Task: estimate the r2SCAN with semicore states result for an O atom (bonded to 1 Ga and 3 Zn at 1.92 to 2.06 Å) in InGaZnO4 (amorphous, quench rate = 270 K/ps) (defect-free quenched configuration #1) (remark: such values missed their lab check; a learned potential made the glass).
Answer: NQCC C_Q for ¹⁷O -3.20 MHz